When LiReO4 in I41cd is calculated with r2SCAN meta-GGA, the density ρ is 5.19 g/cc, the energy relative to competing phases is 10 meV atom⁻¹ and the crystal binding energy relative to isolated atoms is 5.40 eV per atom. As measured, LiReO4 (P-1) has a density of 4.81 g/cm³.
When a neutral O vacancy (VO) in Mo2O7Zn in P21/c is calculated with r2SCAN meta-GGA, the ΔM_tot per vacancy is 0.00 μB.
We ran HSE06 hybrid DFT on CdGaLiO3 in R-3m and found that its calculated smallest direct gap is 3.20 eV and its calculated fundamental gap including spin–orbit effects is 3.05 eV.
When Hf2N2Te in Immm (elements: metals) is calculated with r2SCAN meta-GGA, the minimum anti-site pair energy is 10.17 eV.